low-density a-InGaZnO4 (ρ = 5.24 g/cm³), In atom (with a share of the trapped electrons; neighbours O at 2.04, 2.13 and 2.22 Å; nearest metal In at 2.78 Å; 2.87 Å from the defect) at interstitial H (charge -1; as a hydroxyl; nearest metals Zn at 2.3 Å, Zn at 2.6 Å, In at 2.9 Å, In at 3.0 Å and In at 3.3 Å) by DFT-r2SCAN (remark: such values missed their lab check, which had only other elements; a learned potential made the glass; metals trap two of the electrons, and in HSE06 such forms are almost never as stable as charge +1) → ¹¹⁵In quadrupolar coupling constant C_Q -373 MHz, EFG tensor asymmetry 0.85